| formula | symmetry | case | functional | remark | result |
|---|---|---|---|---|---|
| 2H-molybdenum(IV) telluride | P63/mmc, #194 | Mo-site Ge (Ge_Mo) | r2SCAN+rVV10 with HSE06 band edges | not converged with the cell's size; a charge may not be stable | transition level above valence band (+1/0) 0.30 eV; transition level below conduction band (+1/0) 0.89 eV |
| amorphous phase of In-Ga-Zn-O with 1:1:4 cation stoichiometry | - | Ga atom (bonded to 4 O at 1.81 to 1.87 Å), pristine, quenched model 6 | r2SCAN with semicore states | such values missed their lab check; a learned potential made the glass | quadrupole coupling C_Q of ⁷¹Ga 13.0 MHz |
| the gas-phase ligand exchange SnCl4 + SiF4 → SnCl3F + SiClF3 | - | - | ωB97M-V//ωB97X-D3(BJ) | not checked against measurements | activation enthalpy at 298 K (from separated reactants, singlet path) 120.0 kJ/mol |
| 4H-SiC | P63mc | Hg on Si's site, 4H polytype, charge +1, spin 3/2, on the hexagonal site of Si, about C3v symmetry, nucleus: Si with 4 C at 1.86 to 1.89 Å, 1.86 Å from the atom with the most spin, mean of 6 alike | r2SCAN on HSE06 geometries | - | net spin on the atom (in its Voronoi cell) 0.008 electrons |
| low-density a-InGaZnO4 model with ρ = 5.24 g·cm⁻³ | - | H atom (neighbours Zn at 1.72 Å (which has 3 O), In at 1.91 Å (3 O); nearest O at 2.70 and 2.79 Å) at an O vacancy holding one H (charge 0; as H on metal; the missing O was bonded to 1 In, 1 Ga and 1 Zn; nearest metals In at 1.5 Å, Ga at 1.8 Å, Zn at 2.2 Å, Zn at 3.4 Å and Zn at 3.5 Å) | r2SCAN meta-GGA | not checked against measurements; a learned potential made the glass; this form is never the stable one in HSE06 | isotropic ¹H hyperfine coupling 352 MHz; principal ¹H hyperfine value (smallest in size) 350 MHz; principal ¹H hyperfine value (middle in size) 352 MHz; principal ¹H hyperfine value (largest in size) 355 MHz |
| pristine GaN (10-10) facet | - | C atom (in C2H5; bonded to 3 H and C; 2.7 Å above the adsorbate-free surface's top heavy atom) of reacted AlEt3 (split into C2H5Al (on Ga and N) and 2 × C2H5 (on Ga)), coverage 1.01 × 10¹⁴ cm⁻² | HSE06 ΔSCF on r2SCAN+rVV10 geometries | its lab check passed, but had no case like this; other products may be lower | core-level C 1s binding energy (from the vacuum level of the adsorbate-free surface, calibrated to one measured line) 289.20 eV |
| hydroxylated monoclinic HfO2(001), with 7.6 bridging OH per nm² | - | recoil ejection of O from the surface, kick along the outward normal to the O atom, which has 2 O-Hf bonds to the surface and lies 0.78 Å below the highest atom, 1.06 nm² cell at 0 K | r2SCAN+rVV10 on r2SCAN geometries | not checked against measurements | frozen-atom removal energy (to take neutral O far away with every atom frozen) 9.78 eV |
| organosilicate glass (SiCOH) with CH3/Si = 1/3 (Si30C10O55H30 model) | - | reaction Si-CH3 + HBr → Si-Br + CH4 of one molecule with one Si-CH3 bond, in the cleavage product of one 1.84 Å bond selected for a low-lying TS, attacked Si originally coordinated to 3 O and 1 C, departing C to 3 H and 1 Si at 111°, 111° and 111° relative to that bond | r2SCAN+rVV10 | the glass is a bond-switching model | distance from the attacked Si to the molecule's Br 2.20 Å |
| rutile stannic oxide | - | Nb–Al complex (Nb_Sn–Al_Sn), charge +1, spin 1/2, about Cs symmetry, nucleus: Sn with 6 O at 2.07 to 2.08 Å, 4.61 Å from the atom with the most spin | HSE06 hybrid DFT | the isotropic part lacks core polarization | principal ¹¹⁹Sn hyperfine value (smallest in size) 15.6 MHz; principal ¹¹⁹Sn hyperfine value (middle in size) 15.6 MHz; principal ¹¹⁹Sn hyperfine value (largest in size) 16.8 MHz |
| amorphous phase of In-Ga-Zn-O with 3:2:1 cation stoichiometry | - | Ga atom (bonded to 5 O; to 6 O without the defect; 3.54 Å from the defect) at interstitial H (charge -1; as H on metal; nearest metals Zn at 1.8 Å, In at 1.8 Å, In at 2.7 Å, Zn at 3.3 Å and Zn at 3.3 Å) | LAK on r2SCAN geometries | such values missed their lab check; a learned potential made the glass; usually not the lowest form at this charge | quadrupole coupling C_Q of ⁷¹Ga -24.5 MHz |
| hexagonal lanthanum(III) oxide | - | vacancy–Hf complex (V_La–Hf_La), charge -1, spin 1/2, about C1 symmetry, nucleus: O with 1 O at 2.20 Å and 5 La at 2.50 to 2.86 Å, with the most spin | PBEsol on HSE06 geometries | this charge is never the stable one; not fully relaxed | isotropic ¹⁷O hyperfine coupling a -64.7 MHz; axial ¹⁷O hyperfine coupling b (A∥ = a + 2b) -70.9 MHz; quadrupole coupling eQVzz/h of ¹⁷O -6.71 MHz; net spin on the atom (in its Voronoi cell) 0.473 electrons |
| gaseous AlMe2(OAc) | - | name: (acetato)dimethylaluminium | binary-encounter-Bethe (BEB) theory on G0W0 levels//ωB97X-D3(BJ) | not checked against measurements | total electron-impact ionization cross section at 12 eV 0.349 Å²; total electron-impact ionization cross section at 15 eV 1.82 Å²; total electron-impact ionization cross section at 20 eV 5.53 Å²; total electron-impact ionization cross section at 30 eV 11.1 Å²; total electron-impact ionization cross section at 50 eV 15.7 Å²; total electron-impact ionization cross section at 70 eV 16.8 Å² |
| amorphous In-Ga-Zn oxide (In:Ga:Zn = 4:1:1) | - | O atom (bonded to 2 In and 1 Ga; 3.98 Å from the defect) at an O vacancy with one H 3.5 Å away (charge -1; as H on metal; the missing O was bonded to 2 In and 1 Ga; the metals nearest to the vacant site are In at 1.7 Å, In at 1.8 Å, In at 2.1 Å, In at 3.0 Å and In at 3.6 Å) | LAK on r2SCAN geometries | such values missed their lab check; a learned potential made the glass; it may ionize in a larger cell; metals trap two of the electrons, and in HSE06 such forms are almost never as stable as charge +1 | quadrupole coupling C_Q of ¹⁷O 4.55 MHz |
| CH2CHCCCHCHC/Ir(100) | - | - | r2SCAN+rVV10//rev-vdW-DF2 | the same calculation in rev-vdW-DF2 missed its lab check | formation energy (against CH4(g) and H2(g)) 5.97 eV |
| monoclinic zirconium oxide | P21/c, #14 | Y–Ga complex (Y_Zr–Ga_Zr), q = -2 | r2SCAN meta-GGA | such values missed their lab check | initial-state O 1s binding-energy shift from the perfect crystal (one atom 0.8 Å from the defect's centre) -0.80 eV; initial-state O 1s binding-energy shift from the perfect crystal (one atom 2.2 Å from the defect's centre) -0.45 eV; initial-state O 1s binding-energy shift from the perfect crystal (one atom 2.4 Å from the defect's centre) -0.39 eV; initial-state O 1s binding-energy shift from the perfect crystal (one atom 2.5 Å from the defect's centre) -0.49 eV; initial-state O 1s binding-energy shift from the perfect crystal (one atom 3.0 Å from the defect's centre) -0.38 eV; initial-state O 1s binding-energy shift from the perfect crystal (one atom 3.1 Å from the defect's centre, the lower in value of 2 sorts there) -0.66 eV |
| Si(OH)3-NHSi(OH)3 cluster (model of silicon nitride) at the second transition state of aqueous Si-N cleavage by HF2⁻ with NH4⁺ | - | 3 further explicit waters, etchant at 1 mol/L, its parts already together, associative path; at this point: H transfer | B3LYP-D4/C-PCM | - | Si-N distance (bond to the leaving group) 1.812 Å; magnitude of the imaginary frequency 816 cm-1 |